DFT results

Calculations on a Sr–S defect pair (Sr_{Hf}–S_{O}) in monoclinic HfO2 (P21/c) (charge -1, spin 1/2, on the O site with 3 Hf at a mean 2.08 Å, about C1 symmetry) with r²SCAN on HSE06 geometries (remark: this charge is never the stable one) yield an integrated spin density summed over all Hf sites of 0.00 electrons, an integrated spin density summed over all O sites of 0.42 electrons, an integrated spin density summed over all S sites of 0.56 electrons and an integrated spin density summed over all Sr sites of 0.02 electrons.